When Li2 O6 Pu1 Rb2 (R-3m) is calculated with r²SCAN, the first-neighbor distance r(Li–O) is 1.85 Å, the first-neighbor distance r(Pu–O) is 1.96 Å and the first-neighbor distance r(Rb–O) is 3.02 Å.
When Ba1 Cu2 Eu1 F2 Se2 (P4mm) is calculated with r²SCAN, the first-neighbor distance r(Eu–F) is 2.49 Å, the first-neighbor distance r(Cu–Se) is 2.50 Å and the first-neighbor distance r(Ba–F) is 2.63 Å.
When Ce1 Mg2 Si2 (P4/mmm) is calculated with r²SCAN, the distance between nearest silicon atoms is 2.30 Å, the first-neighbor distance r(Mg–Si) is 2.76 Å and the first-neighbor distance r(Ce–Si) is 3.21 Å.
When ordered LiBr0.2Cl0.8 (C2/m) is calculated with r²SCAN, the first-neighbor distance r(Li–Cl) is 2.50 Å and the first-neighbor distance r(Li–Br) is 2.67 Å.